Sc4GeSe3 (space group No. 139) / r²SCAN / interband imaginary permittivity ε″ at 0.5 eV 20 / interband imaginary permittivity ε″ at 0.75 eV 6.4 / interband imaginary permittivity ε″ at 1 eV 3.9 / interband imaginary permittivity ε″ at 1.25 eV 4.9 / interband imaginary permittivity ε″ at 1.5 eV 6.2 / interband imaginary permittivity ε″ at 2 eV 8.3
BaPdBr5 (space group C2/c) / r²SCAN+rVV10 / mean atomic volume 29.1 Å3/atom